Computed values

Crystal; Space group; System; Method; Remark; Result
gas-phase dissociative ionization e⁻ + GaH(OMe)2 → GaH(OMe) + OCH3⁺ (rearranged) + 2 e⁻; -; -; B2GP-PLYP-D3(BJ)//ωB97X-D3(BJ); not checked against measurements; reaction threshold energy from thermochemistry at 0 K 11.10 eV
gas-phase reaction InCl2(NiPr2) → InCl2(NHiPr) + propene; -; -; ωB97M(2)//PBE0-D3(BJ); not checked against measurements; reaction enthalpy change, ΔH_rxn (298 K) 74.4 kJ mol⁻¹
a-SiN:H ([H] = 20 at.%, cell composition Si44N62H26); -; reaction Si-H + HF → Si-F + H2 of one molecule with one Si-H bond, minimum from a search over such bonds; rev-vdW-DF2 on r²SCAN+rVV10 geometries; "barely checked against measurements; the glass is a bond-switching model; probably about 0.2 eV too low, to judge by coupled cluster on molecules"; E_TS (vs. free gas + empty glass) 0.54 eV
antipolar Pbca ZrO2 co-doped with 6.25% Y on the cation sublattice and 3.12% F on the anion sublattice; -; zero stress, one Zr30Y2O62F2 special quasirandom structure (SQS); r²SCAN+rVV10; not checked against measurements; total energy difference with respect to the polar Pca2_1 polymorph -11.4 meV per formula unit
amorphous phase of In-Ga-Zn-O with 2:1:2 cation stoichiometry; -; "Ga atom (bonded to 4 O; 3.52 Å from the defect) at interstitial H (charge -1; as a hydroxyl; nearest metals Ga at 2.5 Å, Ga at 2.6 Å, Zn at 2.7 Å, Zn at 2.7 Å and Zn at 3.0 Å)"; LAK on r²SCAN geometries; "such values missed their lab check; a learned potential made the glass; it may ionize in a larger cell; metals trap two of the electrons, and in HSE06 such forms are almost never as stable as charge +1; includes a lasting rearrangement of the glass"; ⁷¹Ga quadrupole coupling constant (C_Q) -15.8 MHz
Zn_Si in PtSi(011) (Si termination, depth 1.9 Å); -; c > a > b cell setting; BEEF-vdW on rescaled rev-vdW-DF2 geometries; the same calculation in rev-vdW-DF2 missed its lab check on pure metals; "reaction energy ΔE for host + Zn(s) → Zn-substituted host + Si(s) 0.28 eV; segregation energy relative to the equivalent site 5.1 Å below the surface (negative if this site is favored) 0.42 eV"
[RuF4(H2O)2]²⁻ in aqueous solution; -; octahedral coordination, spin singlet; ωB97M-V/SMD//B3LYP-D4 with 12 explicit outer waters; -; sum of IAO charges on the outer-shell water molecules -0.54 e
surface-bound IrF on IrSi (011) in the b < a < c axis setting, Si-terminated; -; -; rev-vdW-DF2; -; "net charge of the adsorbed species by Bader analysis -0.96 e; adsorption-induced work function shift Δφ for a surface area of 1.57 nm² per adsorbate 0.34 eV; highest harmonic vibrational frequency of the adsorbate 552 1/cm"
ZrO2 (zirconia); Pca21; Ta_i defect; HSE06 hybrid DFT; this charge state isn't settled; "nearest-neighbor Ta-O distance (charge state +5) 1.90 Å; nearest-neighbor Ta-O distance (charge state +4) 1.92 Å; nearest-neighbor Ta-O distance (charge state +1) 2.08 Å"
one W atom on free-standing pristine hexagonal bilayer SiO2; -; -; RPBE on r²SCAN+rVV10 geometries; "not checked against measurements; the top is a crossing of two electronic states; a lower site may be missing; a trap on the path costs more to leave; assumes that the spin changes freely"; through-sheet diffusion barrier from where the atom lands 1.86 eV
bare Mo(110) versus amorphous Si3N4 with 4.3 NH2 and 4.3 NH per nm²; -; "initial uptake of Mo(CO)6 after the inhibitor pivalic acid (100 Pa; a full layer wherever it stays), precursor at 10 Pa"; transition-state theory on rev-vdW-DF2//r²SCAN+rVV10 (no better than guessing on published processes); "this method missed its lab check on sticking probabilities; first steps on ideal surfaces, not a film's selectivity; one patch of a glass that a learned potential made; the limits are for a further step that takes 1 s or no time; the slab has a lower form; this approach missed its lab check on selectivity; uptake on Mo(110) is rough; uptake on Si3N4 is rough"; "lower bound on log10(r_uptake on Mo(110) / r_uptake on Si3N4) at 150 °C -5.4; upper end of the range of log10(rate on Mo(110) / rate on Si3N4) for uptake at 150 °C 5.6"
reaction Ni(CH2CHCH2)* + H* → Ni* + CH3CHCH2* on Ni-terminated δ-Ni2Si(100) (axes b < a < c); -; -; harmonic transition-state theory on rev-vdW-DF2; "this method missed its lab check on barriers; the saddle is only one stage's, and another may be higher; DFT didn't follow the whole path"; "log₁₀(k_1/s⁻¹), forward step, per site with θ = 1 for each adsorbed reactant, T = 200 °C 8.2; log₁₀(k_1/s⁻¹), forward step, per site with θ = 1 for each adsorbed reactant, T = 300 °C 9.0; log₁₀(k_1/s⁻¹), forward step, per site with θ = 1 for each adsorbed reactant, T = 400 °C 9.6; 300 °C reverse rate constant per site at unit coverages, log10(k/s⁻¹) 7.9"
polar orthorhombic (Pca21) Hf0.5Zr0.5O2 with Gd on 6.25% of the cation sites, Ti on 3.12% of the cation sites and compensating vacancies on 1.56% of the O sites; -; stress-free, one quasi-random Zr15Hf14Gd2TiO63 cell, uniform polarization reversal through the tetragonal structure; DFT-LDA; not checked against measurements; "switching barrier E_b 25.5 meV per formula unit; E_reversed − E_initial (dopants fixed in place) 2.2 meV per formula unit; P_s along c (ΔP/2) 50.3 μC cm⁻²"
β-Si3N4; P63/m; vacancy of Si, charge -1, spin 1/2, about C1 symmetry, nucleus: N with 3 Si at 1.73 to 1.75 Å, 2.85 Å from the atom with the most spin; r²SCAN on HSE06 geometries; -; "quadrupolar coupling constant C_Q for nitrogen-14 -1.90 MHz; net spin within the atom's Voronoi cell 0.024 electrons"
Mo(NH2)Cl adsorbed on the Mo/N-terminated (001) surface of β-Mo2N; -; -; optB88-vdW//rev-vdW-DF2; "the same calculation in rev-vdW-DF2 missed its lab check; the program warned about an electronic state"; E_f (vs. Mo(s), HCl(g), NH3(g), H2(g)) -2.30 eV
monoclinic Hf0.5Zr0.5O2, space group P21/c, with Ge substituted on 6.25% of the cation sublattice; -; zero stress, one Hf15Zr15Ge2O64 special quasirandom structure (SQS); DFT-LDA; not checked against measurements; "shortest cell edge in the pseudocubic setting 5.054 Å; intermediate pseudocubic lattice constant 5.114 Å; long-axis lattice parameter of the pseudocubic cell 5.253 Å"
NH_ads → H_ads + N_ads on the (10-15) surface of ruthenium; -; -; harmonic transition-state theory on rev-vdW-DF2; this method missed its lab check on barriers; "log10(k_1/s⁻¹), forward step, T = 200 °C 3.2; log10(k_1/s⁻¹), forward step, T = 300 °C 5.0; log10(k_1/s⁻¹), forward step, T = 400 °C 6.2; 300 °C reverse rate constant per site at unit coverages, log10(k/s⁻¹) 1.8"
step in which adsorbed HCOOH and adsorbed Cl react to give adsorbed HCOO and adsorbed HCl on Co(0001); -; -; RPBE//rev-vdW-DF2; not checked against measurements; reaction energy for separately adsorbed reactants and products 0.96 eV
isolated N⁰–Sb⁰ atom pair; -; lowest-energy electronic state found; scalar-relativistic r²SCAN; -; "energy difference ΔE between the second-lowest and lowest electronic configurations found at a separation of 0.45 Å 0.02 eV; energy difference ΔE between the second-lowest and lowest electronic configurations found at a separation of 0.5 Å 0.74 eV; energy difference ΔE between the second-lowest and lowest electronic configurations found at a separation of 0.6 Å 0.01 eV; energy difference ΔE between the second-lowest and lowest electronic configurations found at a separation of 0.9 Å 0.62 eV; energy difference ΔE between the second-lowest and lowest electronic configurations found at a separation of 1 Å 0.38 eV; energy difference ΔE between the second-lowest and lowest electronic configurations found at a separation of 1.1 Å 0.90 eV"
Ga2O3 in the amorphous phase; -; O atom (neighbours Ga at 1.84 Å (which has 4 O), Ga at 1.86 Å (4 O), Ga at 2.03 Å (5 O)), quenched sample no. 1, free of defects, convolved with a 1 eV broadening function, energies calibrated on the observed peak of ZnO; r²SCAN with a full core hole; "not checked against measurements; a learned potential made the glass"; "σ_peak (O K-edge absorption, 1st of 3 peaks) 1.13 Mb; absolute height of the 2nd of 3 peaks in the oxygen K-edge absorption spectrum 0.78 Mb; O K-edge XANES intensity at the top of peak 3 of 3 (as a cross section) 0.46 Mb"
reaction Ti(CH3)2Cp2(g) + 2 SiH2I2(g) → TiSi2(s) + 12/5 CpH(g) + 4/5 H2(g) + 4 HI(g); -; -; CCSD(T) with measured sublimation enthalpies and rev-vdW-DF2's formation energy of the solid; -; reaction enthalpy at 298 K 3.25 eV
isolated Rh⁰–Ir⁰ atom pair; -; different orbitals for different spins, lowest state found; scalar-relativistic r²SCAN; spin-contaminated, so the true ground state's may differ; "number of unpaired electrons (n_α − n_β) at r = 0.45 Å 2; number of unpaired electrons (n_α − n_β) at r = 0.7 Å 2"
loss of one H atom from adsorbed CH2CC to the Ir(211) surface, leaving CHCC* and H*; -; -; rev-vdW-DF2; -; "length of the breaking C-H bond in the transition state 1.47 Å; magnitude of the imaginary frequency at the transition state in the rigid-slab approximation 735 1/cm; net Bader charge of the adsorbate at the transition state -0.55 e; ZPE correction to the forward barrier -0.17 eV"
[Te(C3H2O4)(OH)5]⁻(aq); -; "octahedral, singlet, ligand bound by 1 carboxyl O; ligand, in any protonation state: malonate"; B3LYP-D4/C-PCM with no outer waters; -; highest harmonic vibrational frequency 3734 1/cm
InGaZnO4 in the amorphous phase; -; "11 O atoms (those within 4 Å of the defect) at an O vacancy (charge +2; the missing O was bonded to 2 In and 2 Zn; nearest metals Zn at 2.0 Å, In at 2.2 Å, In at 2.5 Å, Zn at 2.6 Å and Ga at 3.1 Å)"; r2SCAN meta-GGA; "not checked against measurements; a learned potential made the glass; includes a lasting rearrangement of the glass; without the cell's charged background, about 0.2 eV higher per unit of positive charge"; initial-state contribution to the mean oxygen 1s binding-energy shift from the same atoms in the absence of the defect 0.27 eV
hexagonal YPdAl; P-62m; r²SCAN geometry; LAK + Boltzmann transport with a constant mean free path; "the same calculation in r2SCAN missed its lab check; may not be converged; so anisotropic that a polycrystal's value can lie far from the mean"; "ordinary Hall effect (OHE) coefficient in a weak a-axis magnetic field at 295 K (negative for electrons) 0.416 ×10⁻¹⁰ m³/C; low-field ordinary Hall coefficient R_H at 295 K for B ∥ c 0.113 ×10⁻¹⁰ m³/C; low-field ordinary Hall constant at 295 K, averaged over field directions (positive if hole-like) 0.315 ×10⁻¹⁰ m³/C"
system of two uncharged Zr atoms in free space; -; lowest electronic state found, classical scattering by the repulsive part of the potential, Zr striking Zr at rest, by laboratory energy; scalar-relativistic r²SCAN; not checked against measurements; "nuclear stopping cross section at 200 eV 474 eV Å²; nuclear stopping cross section at 600 eV 921 eV Å²; nuclear stopping cross section at 2000 eV 1680 eV Å²; nuclear stopping cross section at 6000 eV 2600 eV Å²"
gas-phase electron-impact dissociative ionization Te(SiH3) + e⁻ → SiH3⁺ + Te + 2e⁻; -; -; r²SCAN-D4//ωB97X-D3(BJ); not checked against measurements; reaction threshold energy from thermochemistry at 0 K 10.95 eV
low quartz (silica); -; Sn_Si-Vac_O associate, charge +1, spin 1/2, about C1 symmetry, nucleus: O with 1 Si at 1.60 Å and 1 Sn at 1.93 Å, 1.93 Å from the atom with the most spin; PBEsol on HSE06 geometries; this charge is never the stable one; "a_iso(¹⁷O) -58.5 MHz; ¹⁷O anisotropic hfi parameter (A∥ − a)/2 -12.5 MHz; oxygen-17 quadrupole coupling constant (QCC) -5.63 MHz; net spin within the atom's Voronoi cell 0.078 electrons"
AlN(0001) with Al on-top site coverages θ(NH2) = 0.75 and θ(NH3) = 0.25; -; "band of the Al-N stretch of NH3 bonded to Al (mixed with the motion of the slab's own bonds; wag of NH2 bonded to Al; 4 modes per cell), computational cell 1.0 nm² in area"; DFT (PBEsol); "not checked against measurements; the slab has an unscreened polarization field; rough, from few k-points"; in-plane infrared intensity I_x + I_y per cell 340 km/mol
gas-phase reaction e + SnFI2 → SnFI + I⁺ + 2e; -; -; ωB97M-V//ωB97X-D3(BJ); not checked against measurements; reaction threshold energy from thermochemistry at 0 K 11.08 eV
hydrogenated amorphous silicon carbonitride (SiCN:H) with 21% H (modelled as Si46N32C26H28); -; reaction Si-C + H2O → Si-OH + H-C of one molecule with one Si-C bond, at one 1.9 Å bond picked as typical, with the attacked Si bonded to 2 N and 2 C, and the leaving C to 2 H and 2 Si at angles of 107°, 110° and 112° to the bond, with the molecule beside it, before it reacts; r²SCAN+rVV10; "the glass is a bond-switching model; other bonds change too"; "distance between the attacked Si and the leaving C 1.93 Å; interatomic distance from the attacked Si center to the O of the reacting molecule 3.11 Å; O(molecule)–H(transferred) distance 1.04 Å; distance between the leaving C and the transferred H 2.98 Å"